When a platinum-on-aluminum substitution in Al$_{2}$MgO$_{4}$ spinel (Fd$\bar{3}$m) is calculated with HSE (remark: this charge state isn't settled), the distance from the Pt atom to its nearest neighbour, O (charge +1) is 1.99 Å, the displacement of the Pt atom from the lattice site (charge +1) is 0.01 Å, the distance from the Pt atom to its nearest neighbour, O (charge 0) is 2.02 Å, the displacement of the Pt atom from the lattice site (charge 0) is 0.01 Å, the distance from the Pt atom to its nearest neighbour, O (charge -1) is 2.03 Å and the displacement of the Pt atom from the lattice site (charge -1) is 0.00 Å. When an interstitial platinum atom in GaInZnO$_{4}$ (R3m) is calculated with HSE, the distance from the Pt atom to its nearest neighbour, O (charge 0) is 1.97 Å. We ran HSE on a platinum-on-strontium substitution in Aurivillius-phase Ta$_{2}$Bi$_{2}$SrO$_{9}$ (Cmc2$_{1}$) and found that its distance from the Pt atom to its nearest neighbour, O (charge +2) is 1.95 Å, its displacement of the Pt atom from the lattice site (charge +2) is 0.82 Å, its distance from the Pt atom to its nearest neighbour, O (charge 0) is 2.00 Å, its displacement of the Pt atom from the lattice site (charge 0) is 1.79 Å, its distance from the Pt atom to its nearest neighbour, O (charge -2) is 1.99 Å and its displacement of the Pt atom from the lattice site (charge -2) is 1.84 Å. When a platinum-on-yttrium substitution in rhombohedral YOF (R$\bar{3}$m) is calculated with r²SCAN, the distance from the Pt atom to its nearest neighbour, O (charge +3) is 1.83 Å, the displacement of the Pt atom from the lattice site (charge +3) is 0.27 Å, the distance from the Pt atom to its nearest neighbour, O (charge +2) is 1.90 Å, the displacement of the Pt atom from the lattice site (charge +2) is 0.28 Å, the distance from the Pt atom to its nearest neighbour, O (charge 0) is 1.92 Å and the displacement of the Pt atom from the lattice site (charge 0) is 1.08 Å.